Calculated properties

When Ti3Pt7 (space group C2/m) is calculated with DFT (r2SCAN), the Ti 3d PDOS per atom integrated over occupied states is 2.8, the band center ε_3d − E_F of occupied Ti states is -3.15 eV, the Pt 5d PDOS per atom integrated over occupied states is 8.9 and the band center ε_5d − E_F of occupied Pt states is -4.18 eV.